amorphous HfO2 with 6.7 OH per nm², reaction O-H* + HfCp(NMe2)3 → O-Hf(C5H5)(NMe2)2* + HNMe2 (HfCp(NMe2)3 = (cyclopentadienyl)tris(dimethylamido)hafnium) at a full inhibitor layer of butanethiol (bound by BuSH + OH* → C4H9S* + H2O; 3.3 per nm²), less one molecule per cell,, 1.19 nm² cell, gas at 10 Pa / transition-state theory on HSE06-D3(BJ)//r2SCAN+rVV10 (remark: not checked against measurements; an unconfirmed saddle; one patch of a glass that a learned potential made; the separated products may be too high; with estimated vibrations) / log10 of the net rate per site in s⁻¹ at 150 °C, ignoring competing reactions 3.8 / log10 of the net rate per site in s⁻¹ at 250 °C, ignoring competing reactions 1.9 / log10 of the net rate per site in s⁻¹ at 350 °C, ignoring competing reactions 0.5
clean W(110) surface, reaction [C4H7O]* + Ru(EtCp)2 → EtCp* + [C4H7O]Ru(EtCp)* (Ru(EtCp)2 = bis(ethylcyclopentadienyl)ruthenium) at a full inhibitor layer of butanal (bound by butanal → C4H7O* + ½ H2; 4.0 per nm²), 1.48 nm² supercell, gas pressure 10 Pa / transition-state theory on rev-vdW-DF2//r2SCAN+rVV10 (remark: not checked against measurements; from a constrained structure, not a true saddle; the final products' energy is unknown; with estimated vibrations) / log10 of the net rate per site in s⁻¹ at 150 °C, ignoring competing reactions -60.5 / log10 of the net rate per site in s⁻¹ at 250 °C, ignoring competing reactions -49.3 / log10 of the net rate per site in s⁻¹ at 350 °C, ignoring competing reactions -41.6
amorphous Al$_2$O$_3$ with 7.2 OH per 100 Å² of surface, reaction C6H4N3* + H* → benzotriazole at a full inhibitor layer of benzotriazole (bound by benzotriazole + OH* → C6H4N3* + H2O; 3.6 per nm²), lateral cell area: 1.11 nm² / transition-state theory on r2SCAN+rVV10 (remark: this method missed its lab check on layers' densities and losses; one patch of a glass that a learned potential made; other bonds change too; the loss may only thin the layer; the slab has a lower form) / log10 of the net rate per site in s⁻¹ at 150 °C, ignoring competing reactions -0.5 / log10 of the net rate per site in s⁻¹ at 250 °C, ignoring competing reactions 3.0 / log10 of the net rate per site in s⁻¹ at 350 °C, ignoring competing reactions 5.3 / log10 of the net rate per site in s⁻¹ at 450 °C, ignoring competing reactions 7.0
amorphous SiO2 with 4.1 OH per nm², reaction O-H* + HfCp(NMe2)3 → O-Hf(C5H5)(NMe2)2* + HNMe2 (HfCp(NMe2)3 = (cyclopentadienyl)tris(dimethylamido)hafnium) at a full inhibitor layer of benzotriazole (bound by benzotriazole + OH* → C6H4N3* + H2O; 2.1 per nm²), less one molecule per cell,, 1.45 nm² cell, gas at 10 Pa / transition-state theory on r2SCAN+rVV10 (remark: not checked against measurements; from a constrained structure, not a true saddle; one patch of a glass that a learned potential made; the reference layer relaxed to a lower form; the slab has a lower form; with estimated vibrations) / log10 of the net rate per site in s⁻¹ at 150 °C, ignoring competing reactions 4.0 / log10 of the net rate per site in s⁻¹ at 250 °C, ignoring competing reactions 2.7 / log10 of the net rate per site in s⁻¹ at 350 °C, ignoring competing reactions 1.5
bare TiN(100), reaction [C2H3O2]* + Ru(tmm)(CO)3 → [C2H3O2]Ru(tmm)(CO)2* + CO (Ru(tmm)(CO)3 = tricarbonyl(trimethylenemethane)ruthenium) at a full inhibitor layer of acetic acid (bound by AcOH → C2H3O2* + ½ H2; 5.6 per nm²), 1.78 nm² cell, gas at 10 Pa / transition-state theory on rev-vdW-DF2//r2SCAN+rVV10 (remark: not checked against measurements; from a constrained structure, not a true saddle; the final products' energy is unknown; with estimated vibrations) / log10 of the net rate per site in s⁻¹ at 150 °C, ignoring competing reactions -49.5 / log10 of the net rate per site in s⁻¹ at 250 °C, ignoring competing reactions -40.5 / log10 of the net rate per site in s⁻¹ at 350 °C, ignoring competing reactions -34.3
β-Si3N4(0001) with 6.0 OH and 6.0 NH per nm², carrying the product of Mo(CO)6 → Mo(CO)5* + CO, reaction Mo(CO)5* + H2 → Mo(CO)4(H2)* + CO, 1.50 nm² supercell, gas pressure 10 Pa / transition-state theory on ωB97M-V//r2SCAN+rVV10 (remark: not checked against measurements; the ligand could probably leave far faster unaided; the slab has a lower form) / log10 of the net rate per site in s⁻¹ at 150 °C, ignoring competing reactions -5.3 / log10 of the net rate per site in s⁻¹ at 250 °C, ignoring competing reactions -3.0 / log10 of the net rate per site in s⁻¹ at 350 °C, ignoring competing reactions -1.5 / log10 of the net rate per site in s⁻¹ at 450 °C, ignoring competing reactions -0.4
clean Ru(0001) surface, reaction Hf(NEtMe)4 → C12H31HfN4* + H* (by C-H scission; Hf(NEtMe)4 = tetrakis(ethylmethylamido)hafnium) at a full inhibitor layer of acetylacetone (enol) (bound by Hacac → C5H7O2* + ½ H2; 2.5 per nm²), 1.57 nm² supercell, gas pressure 10 Pa / transition-state theory on optB88-vdW//r2SCAN+rVV10 (remark: not checked against measurements; a product has no bond to the surface, and might desorb; an unconfirmed saddle; assumes that the H is carried off; the inhibitors move aside, over an unknown barrier; with estimated vibrations) / log10 of the net rate per site in s⁻¹ at 150 °C, ignoring competing reactions -10.0 / log10 of the net rate per site in s⁻¹ at 250 °C, ignoring competing reactions -9.3 / log10 of the net rate per site in s⁻¹ at 350 °C, ignoring competing reactions -8.9
clean Cu(111) surface, reaction HfCp(NMe2)3 → Hf(C5H5)(NMe2)2* + NMe2* (HfCp(NMe2)3 = (cyclopentadienyl)tris(dimethylamido)hafnium) at a full inhibitor layer of 3-hexyne (bound by hexyne → C6H9* + ½ H2; 2.7 per nm²), less one molecule per cell,, 1.48 nm² supercell, gas pressure 10 Pa / transition-state theory on rev-vdW-DF2//r2SCAN+rVV10 (remark: not checked against measurements; an unconfirmed saddle; the inhibitors move aside, over an unknown barrier; the product can fall back, so it assumes a further step that takes 1 s; with estimated vibrations) / log10 of the net rate per site in s⁻¹ at 150 °C, ignoring competing reactions -30.0 / log10 of the net rate per site in s⁻¹ at 250 °C, ignoring competing reactions -27.6 / log10 of the net rate per site in s⁻¹ at 350 °C, ignoring competing reactions -25.9